Calculated properties

| formula | space group | case | functional | longest distance from Br to its first shell of neighbours [Å] | change in volume [%] |
|---|---|---|---|---|---|
| Cs3Au2Br | Immm | pressure: 4 GPa | r2SCAN | 3.423 | -24.08 |